Calculated properties

Ga2O3 in the amorphous phase, O atom (bonded to 3 Ga; 2.94 Å from the defect) at an O vacancy holding one H (charge +1; as H on metal; the missing O was bonded to 3 Ga; nearest metals Ga at 1.7 Å, Ga at 1.9 Å, Ga at 2.1 Å, Ga at 3.3 Å and Ga at 3.4 Å) by r²SCAN (remark: such values missed their lab check; a learned potential made the glass) → quadrupole coupling C_Q of ¹⁷O 4.82 MHz, field-gradient asymmetry η 0.42
hydroxylated h-La2O3(0001) with 10.0 OH nm⁻², full inhibitor layer of aniline (bound by aniline + OH* → C6H6N* + H2O), 1.20 nm² slab cell, inhibitor loading 3.3 molecules/nm² by r2SCAN+rVV10 (remark: sensitive to the site; the full layer is unfavourable at 200 °C and 100 Pa; the slab has a lower form) → diameter of the widest opening once the most weakly held molecule is removed 2.7 Å, fraction of the surface covered by the molecules' van der Waals spheres 0.91, diameter of the widest opening 1.4 Å, mean height of the molecules' top atoms above the surface 4.2 Å